Simulation summary

VCu2Pd (I4/mmm) was studied in r2SCAN+SOC, where its formation energy equals -0.08 eV/atom. In the lab, CdAl2O4 (cubic) shows a formation enthalpy of -1916.9 kJ/mol (298 K). CdAl$_2$O$_4$ (P-42m) was studied in DFT-PBEsol, where its formation energy equals -2.40 eV/atom. Ti$_4$NiPt$_3$Ge$_4$ (P-43m) was studied in DFT-r2SCAN, where its formation energy equals -0.91 eV/atom. Within LDA+SOC, TaMoCN (Imm2) (remark: doubtful: it includes the strain energy of another functional's geometry) is found to have a formation energy of -0.83 eV/atom. Within r2SCAN+D3(BJ), thortveitite-type Sc2Ge2O7 (C2/m) is found to have a formation energy of -2.80 eV/atom. Tl$_2$ZrCl$_4$I$_2$ (C2/m) was studied in SOGGA (remark: doubtful: it includes the strain energy of another functional's geometry), where its formation energy equals -1.31 eV/atom. Within DFT-PBEsol, Hf$_2$RuN$_3$ (I4/mmm) is found to have a formation energy of -1.17 eV/atom. Rh$_2$IrAl$_3$ (P4/mmm) was studied in optB88-vdW, where its formation energy equals -1.04 eV/atom. As measured, InS (Pnnm) has a formation enthalpy of -138.1 kJ/mol (298.15 K). Within HSE06+D3(BJ), InS (P-6m2) (remark: doubtful: it includes the strain energy of another functional's geometry) is found to have a formation energy of -0.69 eV/atom. Ta$_2$Re$_2$S$_7$Se (P3m1) was studied in r2SCAN-L (remark: doubtful: it includes the strain energy of another functional's geometry), where its formation energy equals -0.75 eV/atom. ScSnIO$_6$ (P312) was studied in DFT-HSE06, where its formation energy equals -1.37 eV/atom. Within vdW-DF-cx, SrMgHgN$_2$ (I4mm) is found to have a formation energy of -0.57 eV/atom.